Calculated properties

* amorphous hafnium-silicon-oxygen (16.7 at.% Hf, 16.7 at.% Si and 66.7 at.% O), substitutional vanadium on the hafnium site, site-to-site average: r2SCAN (remark: the same calculation in HSE06 failed its lab check; a learned potential made the glass) (+1/0) thermodynamic transition level above the valence band edge 1.49 eV, (0/−1) thermodynamic transition level above the valence band edge 2.67 eV, (−1/−2) thermodynamic transition level above the valence band edge 4.23 eV